DFT results

formula  symmetry  functional  result
VCuKCl$_{6}$  C2  r2SCAN+U+rVV10 shifted to the HSE06 gap  refractive index at long wavelengths 1.81; electronic permittivity 3.28; refractive index at 589 nm 1.89; birefringence at long wavelengths 0.156; birefringence at 589 nm 0.208; onset of direct absorption at 1 per μm 2.59 eV
V$_{3}$OF$_{11}$  P1  r2SCAN+U+rVV10  field gradient Vzz (O) -4.26 ×10²¹ V/m²; field gradient's asymmetry (O) 0.11; quadrupole coupling size (O) 2.63 MHz; highest NQR line (O) 0.788 MHz
AmBa$_{2}$S$_{6}$  P4$_{2}$/nmc  r2SCAN+rVV10 shifted to the HSE06 gap  refractive index at 589 nm (across c) 1.40; refractive index at 589 nm (along c) 2.09
Zn$_{2}$MgSrO$_{4}$  I-42m  DFT (r2SCAN)  distance to the next valence band 0.19 eV
C$_{16}$H$_{14}$Cl$_{2}$O$_{3}$  P2$_{1}$  hybrid DFT (HSE06)  computed band gap 3.33 eV
Rb2BaO2  P21/c  r2SCAN+rVV10 shifted to the HSE06 gap  refractive index at 589 nm (at 13° from c) 1.84; refractive index at 589 nm (along b) 1.86; refractive index at 589 nm (at 16° from a) 1.90
Mg4Ni5Sb4  R3m  DFT (r2SCAN)  interband ε2 (0.5 eV) 56; interband ε2 (0.75 eV) 21; interband ε2 (1 eV) 7.5; interband ε2 (1.25 eV) 4.1; interband ε2 (1.5 eV) 4.3; interband ε2 (2 eV) 6.4
CuPt$_{6}$Pd  P4/mmm  DFT (r2SCAN)  nearest neighbours (Pt–Cu) 2.72 Å; nearest neighbours (Pt–Pt) 2.72 Å; nearest neighbours (Pd–Pt) 2.75 Å
Al$_{4}$AuYSi$_{2}$  R-3m  DFT (r2SCAN)  electrons per atom (filled shells, Si 3p) 3.2; band centre from the Fermi level (filled shells, Si 3p) -3.37 eV
MgY$_{8}$S$_{4}$  I4/m  r2SCAN+rVV10  nearest neighbours (Y–S) 2.69 Å; nearest neighbours (Y–Mg) 3.38 Å
V$_{4}$GeC$_{2}$As  P-6m2  DFT (r2SCAN)  colour CIELAB (L*) 77; colour CIELAB (a*) -1; colour CIELAB (b*) 7; colour CIELAB (C*) 7
BeHfB  P-6m2  DFT (r2SCAN)  colour CIELAB (L*) 81; colour CIELAB (a*) -7; colour CIELAB (b*) 35; colour CIELAB (C*) 36
TaNb3Zn8  P3m1  DFT (r2SCAN)  volume 14.7 Å³/atom
UCeK$_{2}$S$_{4}$  P2/m  r2SCAN+rVV10  site moments (Ce) 1.05 μB; site moments (U) 2.55 μB
C$_{32}$H$_{20}$Cl$_{4}$F$_{6}$N$_{4}$NiS$_{2}$  P-1  r2SCAN+rVV10  quadrupole coupling size (S) 28.9 MHz; highest NQR line (S) 14.6 MHz
SrCaSn2As2  P4mm  r2SCAN+rVV10  quadrupole coupling size (Ca) 3.07 MHz; highest NQR line (Ca) 0.657 MHz
Mn$_{4}$LaS$_{8}$  R-3m  DFT (r2SCAN)  nearest neighbours (Mn–S) 2.40 Å; nearest neighbours (La–S) 2.86 Å
CoEuLaH$_{6}$  F-43m  DFT (r2SCAN)  magnetisation 1.08 T
Ba2PbThO6  P21/c  DFT (r2SCAN)  electron effective mass 0.56 m_e
VNi6Zn  P4/mmm  DFT (r2SCAN)  colour CIELAB (L*) 88; colour CIELAB (a*) -1; colour CIELAB (b*) 2; colour CIELAB (C*) 3
AlGa$_{3}$In$_{4}$Ba$_{2}$  P-4m2  DFT (r2SCAN)  permittivity at 633 nm (ε1) 1.2; permittivity at 633 nm (ε2) 27
AmCrO$_{3}$  Pnma  r2SCAN+U  electron mass (along c) 4.9 m_e; electron mass (along a) 6.7 m_e; electron mass (along b) 6.8 m_e
SiSeBr  P2/m  hybrid DFT (HSE06)  computed least direct gap 2.91 eV; computed band gap with spin-orbit coupling 2.77 eV
ScZr5Zn4  P4/mmm  DFT (r2SCAN)  magnetic moment 0.08 μB/atom